First-principles data

Task: estimate the ωB97M-V/C-PCM//B3LYP-D4 result for H3PO4 + Si(OH)3(OHfF3) → P(O)(OH)2(OHfF3) + Si(OH)4 (in water) (undissociated species, c = 1 mol/L, pure H2O as implicit solvent only) (remark: checked against only a few measurements).
Answer: free-energy change ΔG from reactants to products at 25 °C 8.6 kJ mol⁻¹

Q: What does DLPNO-CCSD(T)/CBS//B3LYP-D4 plus ωB97M-V/SMD solvation give for the aqueous reaction H2O + Ge(OH)(GeH3)2(SiH3) → GeH4 + Ge(OH)2(GeH3)(SiH3) (undissociated molecules at 1 mol/L in pure water, no explicit solvent) (remark: checked against only a few measurements)?
A: The free-energy change ΔG from reactants to products at 25 °C is -4.9 kJ mol⁻¹.

Q: What does LC-ωPBE-D3(BJ)/SMD//B3LYP-D4 give for the aq. reaction forming SnCl(OH)3 plus Sn(OH)4 from HCl plus Sn(OH)3(OSn(OH)3) (undissociated species, c = 1 mol/L, pure H2O as implicit solvent only) (remark: checked against only a few measurements)?
A: The free-energy change ΔG from reactants to products at 25 °C is -63.0 kJ mol⁻¹.

Q: What does r2SCAN-D4/SMD//B3LYP-D4 give for the aqueous reaction H3PO4 + Sc(OH)2(OSc(OH)2(H2O))(H2O) → Sc(OH)2(OP(O)(OH)2)(H2O) + Sc(OH)3(H2O) (undissociated molecules at 1 mol/L in pure water, no explicit solvent) (remark: checked against only a few measurements)?
A: The free-energy change ΔG from reactants to products at 25 °C is -20.6 kJ mol⁻¹.

Q: What does r2SCAN-D4/SMD//B3LYP-D4 give for the aqueous reaction HF + Si(OH)(CH2SiH3)3 → SiH3(CH3) + SiF(OH)(CH2SiH3)2 (undissociated molecules at 1 mol/L in pure water, no explicit solvent) (remark: checked against only a few measurements; the continuum hydrates HF too weakly)?
A: The free-energy change ΔG from reactants to products at 25 °C is -143.9 kJ mol⁻¹.

Task: estimate the PBE0-D3(BJ)/SMD//B3LYP-D4 result for the aqueous reaction H3PO4 + Si(OH)3(OS(O)2(OH)) → Si(OH)3(OP(O)(OH)2) + H2SO4 (undissociated molecules at 1 mol/L in pure water, no explicit solvent) (remark: checked against only a few measurements).
Answer: free-energy change ΔG from reactants to products at 25 °C -7.3 kJ mol⁻¹

Task: estimate the ωB97M-V/C-PCM//B3LYP-D4 result for HF + Si(OH)3(CH2OH) → CH3OH + SiF(OH)3 (in water) (undissociated species, c = 1 mol/L, pure H2O as implicit solvent only) (remark: checked against only a few measurements).
Answer: free-energy change ΔG from reactants to products at 25 °C -155.8 kJ mol⁻¹

Q: What does ωB97M-V/SMD//B3LYP-D4 give for the aqueous reaction H2O + In(OH)2(OIn(OH)2(H2O))(H2O) → In(OH)3(H2O) + In(OH)3(H2O) (undissociated species, c = 1 mol/L, pure H2O as implicit solvent only) (remark: checked against only a few measurements)?
A: The free-energy change ΔG from reactants to products at 25 °C is 30.0 kJ mol⁻¹ and the ΔE_rxn (electronic) is 70.7 kJ mol⁻¹.

Task: estimate the r2SCAN-D4/SMD//B3LYP-D4 result for the aqueous reaction HF + Zr(OH)3(OZrF3) → ZrF4 + Zr(OH)4 (undissociated molecules at 1 mol/L in pure water, no explicit solvent) (remark: checked against only a few measurements; the continuum hydrates HF too weakly).
Answer: free-energy change ΔG from reactants to products at 25 °C -33.6 kJ mol⁻¹

Q: What does r2SCAN-D4/SMD//B3LYP-D4 give for HF + SiF(OH)2(OSiF3) → SiF4 + SiF(OH)3 (in water) (undissociated species, c = 1 mol/L, pure H2O as implicit solvent only) (remark: checked against only a few measurements; the continuum hydrates HF too weakly)?
A: The free-energy change ΔG from reactants to products at 25 °C is -19.0 kJ mol⁻¹.

Task: estimate the ωB97M-V/C-PCM//B3LYP-D4 result for SiF2(OSiH3)2 + NH3 → SiF2(NH2)(OSiH3) + SiH3(OH) (in water) (undissociated species, c = 1 mol/L, pure H2O as implicit solvent only) (remark: checked against only a few measurements).
Answer: free-energy change ΔG from reactants to products at 25 °C 47.1 kJ mol⁻¹

Task: estimate the r2SCAN-D4/SMD//B3LYP-D4 result for the aq. reaction forming Si(OH)4 plus Ti(OH)4 from H2O plus Ti(OH)3(OSi(OH)3) (undissociated species, c = 1 mol/L, pure H2O as implicit solvent only) (remark: checked against only a few measurements).
Answer: free-energy change ΔG from reactants to products at 25 °C 3.7 kJ mol⁻¹

Q: What does LC-ωPBE-D3(BJ)/SMD//B3LYP-D4 give for the aqueous reaction HF + SiH(OH)(AsH2)(SiH3) → SiF(OH)(AsH2)(SiH3) + H2 (undissociated molecules at 1 mol/L in pure water, no explicit solvent) (remark: checked against only a few measurements; the continuum hydrates HF too weakly)?
A: The free-energy change ΔG from reactants to products at 25 °C is -107.2 kJ mol⁻¹.

Q: What does ωB97M-V/C-PCM//B3LYP-D4 give for the aq. reaction forming Ti(OH)2(OOH)2 plus Ti(OH)3(NH2) from H2O2 plus Ti(OH)2(OOH)(NHTi(OH)3) (undissociated species, c = 1 mol/L, pure H2O as implicit solvent only) (remark: checked against only a few measurements)?
A: The free-energy change ΔG from reactants to products at 25 °C is -57.0 kJ mol⁻¹.

Task: estimate the LC-ωPBE-D3(BJ)/SMD//B3LYP-D4 result for HBr + Ga(OH)2(PH2)(H2O) → PH3 + GaBr(OH)2(H2O) (in water) (undissociated species, c = 1 mol/L, pure H2O as implicit solvent only) (remark: checked against only a few measurements).
Answer: free-energy change ΔG from reactants to products at 25 °C -88.6 kJ mol⁻¹

Q: What does PBE0-D3(BJ)/SMD//B3LYP-D4 give for the aq. reaction forming HfCl(OH)3 plus Ti(OH)4 from HCl plus Ti(OH)3(OHf(OH)3) (undissociated species, c = 1 mol/L, pure H2O as implicit solvent only) (remark: checked against only a few measurements)?
A: The free-energy change ΔG from reactants to products at 25 °C is -29.9 kJ mol⁻¹.

Task: estimate the ωB97M-V/SMD//B3LYP-D4 result for the aqueous reaction HBr + Ge(OH)3(OGe(OH)3) → GeBr(OH)3 + Ge(OH)4 (undissociated molecules at 1 mol/L in pure water, no explicit solvent) (remark: checked against only a few measurements).
Answer: free-energy change ΔG from reactants to products at 25 °C -37.4 kJ mol⁻¹ and ΔE_rxn (electronic) -34.1 kJ mol⁻¹

Task: estimate the DLPNO-CCSD(T)/CBS//B3LYP-D4 plus ωB97M-V/SMD solvation result for SiF2(SiH3)2 + H3PO4 = SiF2(SiH3)(OP(O)(OH)2) + SiH4 (aqueous, forward reaction) (undissociated species, c = 1 mol/L, pure H2O as implicit solvent only) (remark: checked against only a few measurements).
Answer: free-energy change ΔG from reactants to products at 25 °C -115.2 kJ mol⁻¹

Q: What does r2SCAN-D4/SMD//B3LYP-D4 give for the aqueous reaction HF + GeH(OH)(SiH3)2 → GeHF(OH)(SiH3) + SiH4 (undissociated molecules at 1 mol/L in pure water, no explicit solvent) (remark: checked against only a few measurements; the continuum hydrates HF too weakly)?
A: The free-energy change ΔG from reactants to products at 25 °C is -63.2 kJ mol⁻¹.

Task: estimate the DLPNO-CCSD(T)/CBS//B3LYP-D4 plus ωB97M-V/SMD solvation result for the aqueous reaction HCl + Si(OH)(NHSiH3)3 → SiH3(NH2) + SiCl(OH)(NHSiH3)2 (undissociated molecules at 1 mol/L in pure water, no explicit solvent) (remark: checked against only a few measurements).
Answer: free-energy change ΔG from reactants to products at 25 °C -31.3 kJ mol⁻¹

Task: estimate the DLPNO-CCSD(T)/CBS//B3LYP-D4 plus ωB97M-V/SMD solvation result for Si(NH2)3(NHBH2) + HF → BH2(NH2) + SiF(NH2)3 (in water) (undissociated species, c = 1 mol/L, pure H2O as implicit solvent only) (remark: ωB97M-V favors borates' fluorination far too much, to judge by measurements; the continuum hydrates HF too weakly).
Answer: free-energy change ΔG from reactants to products at 25 °C -100.2 kJ mol⁻¹

Q: What does LC-ωPBE-D3(BJ)/SMD//B3LYP-D4 give for the aqueous reaction H2O + Si(OH)3(OBF(OH)) → BF(OH)2 + Si(OH)4 (undissociated molecules at 1 mol/L in pure water, no explicit solvent) (remark: checked against only a few measurements)?
A: The free-energy change ΔG from reactants to products at 25 °C is -11.0 kJ mol⁻¹.

Q: What does ωB97M-V/C-PCM//B3LYP-D4 give for the aqueous reaction Si(NH2)(SiH3)2(NHSiH3) + H2O → SiH3(NH2) + Si(OH)(NH2)(SiH3)2 (undissociated molecules at 1 mol/L in pure water, no explicit solvent) (remark: checked against only a few measurements)?
A: The free-energy change ΔG from reactants to products at 25 °C is -40.4 kJ mol⁻¹.

Task: estimate the LC-ωPBE-D3(BJ)/SMD//B3LYP-D4 result for the Si(NH2)(NHSiH3)3 + H3PO4 reaction leading to NH3 + Si(NHSiH3)3(OP(O)(OH)2) in an aqueous medium (undissociated species, c = 1 mol/L, pure H2O as implicit solvent only) (remark: checked against only a few measurements).
Answer: free-energy change ΔG from reactants to products at 25 °C -41.9 kJ mol⁻¹